Simulation summary

When Y4SnC2Bi(11-20) surface (P-6m2, #187) (3.6 Å thick film) is calculated with HISS (remark: doubtful), the calculated bandgap is 0.52 eV. When Pt5NiCu4 (P4/mmm, #123) is calculated with HSE12, the calculated bandgap is 0.00 eV. When CoO (P63mc) is calculated with BEEF-vdW (remark: not the ground state), the calculated bandgap is 0.00 eV. When a (100) film of SrMgAg (thickness t ≈ 8 Å (ordered-cell indices), Cu substitution at the outermost Ag sites) is calculated with HSE06, the calculated bandgap is 0.00 eV. We ran HSE06 on the (10-11) surface of Pt3Zn2 (R-3m) (7.3 Å film) and found that its calculated bandgap is 0.00 eV. We ran TASK on the (001) surface of ScSi (Pnma) (7.9 Å film) and found that its calculated bandgap is 0.00 eV. Measurements on bulk ScSi (Cmcm) find a band gap of 0 eV (metallic, no gap). We ran PBEsol on Ta8Sn(1 0 0) surface (I4/mmm, #139) (4.9 Å thick film) and found that its calculated bandgap is 0.00 eV. We ran HSE06 on gallium niobate (GaNbO4) (I41md, #109) and found that its calculated bandgap is 3.52 eV. We ran HISS on RbKSb2S4 (C2, #5) and found that its calculated bandgap is 2.71 eV. We ran PBEsol on Ca2GaGeAs(0 1 0) surface (P21/m, #11) (8.3 Å thick film) (remark: doubtful: the gap is so narrow that the bands may be crossed or inverted) and found that its calculated bandgap is 0.09 eV. We ran HSE06 on a (101) film of CaCu4Zn4 (thickness t ≈ 11 Å (ordered-cell indices), Mn substitution at the outermost Cu sites) and found that its calculated bandgap is 0.00 eV. We ran HSE06 on Ti4RuCoCu2 (P4mm, #99) and found that its calculated bandgap is 0.00 eV. We ran HSE06 on Zr3Ir2AuAl3 (P-62m, #189) and found that its calculated bandgap is 0.00 eV. We ran vdW-DF-C09 on Pd2Au2Ag3(1 0 0) surface (C2/m, #12) (8.8 Å thick film) and found that its calculated bandgap is 0.00 eV. We ran HSE06 on ZrNiGe(11-20) surface (P63mc, #186) (8.1 Å thick film) and found that its calculated bandgap is 0.00 eV. We ran HSE06 on Zn4S3Se (Cm, #8) and found that its calculated bandgap is 2.83 eV. When TaWS4 (Pmma) is calculated with HSEsol, the calculated bandgap is 0.00 eV. We ran RS-DDH on CaBiSe2Br (C2/m, #12) and found that its calculated bandgap is 2.39 eV. When YSc4(1 1 0) surface (I4/mmm, #139) (4.7 Å thick film) is calculated with r2SCAN, the calculated bandgap is 0.00 eV. We ran rMS-RPBEl on a (10-10) film of Ca2Au6Sb (ca. 11 Å thick, in the ordered crystal's own setting) and found that its calculated bandgap is 0.00 eV. When FeNiPt5 (Imm2, #44) is calculated with PBEsol, the calculated bandgap is 0.00 eV. We ran GAM on Ru2IrCo2 (Cm, #8) and found that its calculated bandgap is 0.00 eV. We ran HSE06 on Sr2Ga2Ge(0 1 0) surface (C2/m, #12) (6.3 Å thick film) and found that its calculated bandgap is 0.00 eV. When SrAgBiSe3 (P21/m) is calculated with HSE06, the calculated bandgap is 1.50 eV.